beta-Ga₂O₃, F–N defect pair (F_O–N_O), charge +1, spin 1/2, on the O site with 3 Ga at a mean 1.91 Å and the O site with 3 Ga at a mean 1.87 Å, about C1 symmetry, nucleus: N with 3 Ga at 1.89 to 1.93 Å, part of the defect and with the most spin
functional: r2SCAN on HSE06 geometries
e²Qq/h (¹⁴N): 3.94 MHz
net unpaired spin inside the atomic Voronoi polyhedron: 0.870 electrons

GaN, F substituting for N (F_N), charge +1, spin 1/2, about Cs symmetry, nucleus: N with 4 Ga at 1.94 to 1.95 Å, 1.95 Å from the atom with the most spin, mean of 2 alike
functional: r2SCAN on HSE06 geometries
remark: this charge is never the stable one
e²Qq/h (¹⁴N): -0.13 MHz
net unpaired spin inside the atomic Voronoi polyhedron: 0.060 electrons

N₂OSi₂ (Cmc2₁, no. 36), oxygen divacancy (V_O–V_O), charge -1, spin 1/2, about Cs symmetry, nucleus: N with 3 Si at 1.72 to 1.76 Å, 1.76 Å from the atom with the most spin, mean of 2 alike
functional: r2SCAN on HSE06 geometries
e²Qq/h (¹⁴N): -2.07 MHz
net unpaired spin inside the atomic Voronoi polyhedron: 0.029 electrons

beta-N₄Si₃, C–P defect pair (C_N–P_Si), charge -1, spin 1/2, on the N site with 3 Si at a mean 1.74 Å, about Cs symmetry, nucleus: N with 1 P at 1.73 Å and 2 Si at 1.73 to 1.75 Å, 1.73 Å from the atom with the most spin
functional: r2SCAN on HSE06 geometries
remark: this charge is never the stable one
e²Qq/h (¹⁴N): -2.81 MHz
net unpaired spin inside the atomic Voronoi polyhedron: 0.019 electrons

hexagonal BN, H–H defect pair (Hᵢ–Hᵢ), at the measured lattice, charge -1, spin 1/2, about C2h symmetry, nucleus: N with 3 B at 1.43 to 1.49 Å, 2.25 Å from the atom with the most spin, mean of 4 alike
functional: r2SCAN on HSE06 geometries
remark: this charge is never the stable one
e²Qq/h (¹⁴N): -0.33 MHz
net unpaired spin inside the atomic Voronoi polyhedron: 0.037 electrons

GaInO₄Zn (P2/m, no. 10), N in an interstitial position (Nᵢ), Ga and Zn ordered in rows, charge +2, spin 1/2, about Cs symmetry, nucleus: N with 2 O at 1.33 to 1.36 Å and 1 In at 2.20 Å, part of the defect and with the most spin
functional: r2SCAN on HSE06 geometries
e²Qq/h (¹⁴N): 5.23 MHz
net unpaired spin inside the atomic Voronoi polyhedron: 0.660 electrons

AlN, N antisite on the Al site (N_Al), charge +1, spin 1/2, about Cs symmetry, nucleus: N with 3 Al at 1.81 to 1.82 Å, 2.53 Å from the atom with the most spin
functional: r2SCAN on HSE06 geometries
e²Qq/h (¹⁴N): -0.30 MHz
net unpaired spin inside the atomic Voronoi polyhedron: 0.112 electrons

alpha-quartz SiO2 (P3221), N on O's site next to N on O's site, charge -1, spin 1/2, about C1 symmetry, nucleus: N with 2 Si at 1.67 Å, part of the defect and with the most spin
functional: r2SCAN on HSE06 geometries
remark: HSE06, which gave the structure, may spread the hole too far
e²Qq/h (¹⁴N): 3.65 MHz
net unpaired spin inside the atomic Voronoi polyhedron: 0.574 electrons